First-principles data

Formula & Space group & Case & Method & Remark & Spin density integrated over the atom's Voronoi cell [electrons] \\
\hline
zinc-blende InP & F-43m & interstitial P, charge 0, spin 1/2, about Cs symmetry, nucleus: P with 1 P at 2.13 Å and 3 In at 2.45 to 2.94 Å, part of the defect and with the most spin & DD-PBE0 on HSE06 geometries & - & 0.532 \\
zinc blende Si$_{0.5}$Ge$_{0.5}$ & F-43m & defect pair of a silicon vacancy and hydrogen at an interstitial site, an ordered alloy, charge -2, spin 1/2, about Cs symmetry, nucleus: Ge with 4 Si at 2.41 to 2.43 Å, 4.17 Å from the atom with the most spin, mean of 2 alike & DD-PBE0 on HSE06 geometries & - & 0.029 \\
m-hafnia & - & phosphorus atom occupying an oxygen lattice site, charge 0, spin 1/2, on the O site with 3 Hf at a mean 2.08 Å, about C1 symmetry, nucleus: Hf with 6 O at 2.03 to 2.24 Å and 1 P at 2.75 Å, 2.75 Å from the atom with the most spin & PBEsol on HSE06 geometries & this charge is never the stable one & 0.036 \\
α-quartz silicon dioxide & - & oxygen–silicon divacancy, charge -1, spin 1/2, about C1 symmetry, nucleus: Si with 4 O at 1.60 to 1.65 Å, 3.74 Å from the atom with the most spin & r2SCAN on HSE06 geometries & - & 0.008 \\
4H-SiC & P63mc & Cl on C's site, 4H polytype, charge 0, spin 1/2, on the hexagonal site of C, about Cs symmetry, nucleus: Si with 3 C at 1.83 Å, 1 Cl at 2.51 Å and 3 Si at 2.63 to 2.64 Å, with the most spin & r2SCAN on HSE06 geometries & - & 0.333 \\
beta-silicon nitride & - & titanium atom occupying a silicon lattice site, charge -1, spin 1/2, about Cs symmetry, nucleus: Si with 4 N at 1.67 to 1.76 Å, 2.97 Å from the atom with the most spin & PBEsol on HSE06 geometries & - & 0.008 \\
diamond cubic Si & Fd-3m & Zn on Si's site next to Zn on Si's site, charge 0, spin 1, about D3d symmetry, nucleus: Si with 4 Si at 2.35 to 2.36 Å, 3.8 Å from the atom with the most spin, mean of 12 alike & PBEsol on HSE06 geometries & the ground state is unsure; probably depends on the cell's size & 0.018 \\
IGZO & P2/m & defect pair of a tungsten atom occupying an indium lattice site and an indium vacancy, Ga and Zn ordered in rows, charge +1, spin 1/2, on the In site with 6 O at a mean 2.19 Å and the In site with 6 O at a mean 2.19 Å, about C1 symmetry, nucleus: W with 6 O at 1.80 to 2.17 Å, part of the defect, 5.23 Å from the atom with the most spin & PBEsol on HSE06 geometries & - & 0.000 \\